According to r2SCAN meta-GGA, CoVO4 [No. 65] (+1% biaxial strain in the (100) plane) has a volume of 9.2 Å3/atom.
At the HSE06 hybrid DFT level, ordered Mg0.4Zn0.6S [No. 44] (+0.5% uniaxial strain along [010]) shows a volume of 21.0 Å3/atom.